According to DFT (LDA), the (100) surface of Sn2SeTe (C2/m) (7.1 Å film) has a surface energy of 0.5 J/m².